DFT results

| Crystal | Symmetry | System | Method | Result |
|---|---|---|---|---|
| B2 YZn | - | (111) in-plane biaxial strain of -2% | PET-MAD-S 1.6 (machine-learned potential) | softest optical mode frequency at q = 0 (negative if unstable) 135.2 cm-1 |
| Al3PAs2 | I-4m2 | uniaxially strained by -1.5% along [100] | DFT (PBE) | softest optical mode frequency at q = 0 (negative if unstable) 91.25 cm-1; average high-frequency dielectric constant 8.970; orientationally averaged refractive index in the long-wavelength limit 2.995 |